We ran DFT-PBE on Li2AgAl (No. 216) and found that its E_form is -0.3 eV atom⁻¹. Experimentally, PbCl2 (Pnma) has a formation enthalpy of -359.4 kJ/mol (298 K). We ran r²SCAN+rVV10 on lead dichloride (PbCl2) (No. 143) and found that its E_form is -1.4 eV atom⁻¹. We ran DFT-r2SCAN on BaZn2Sb2 (No. 62) (without spin polarization) and found that its mass density is 6.09 g/cm3 and its E_coh is 2.69 eV atom⁻¹. When Ta2MoRh (No. 225) is calculated with DFT-r2SCAN, the magnetization M is 0.0 μB per atom.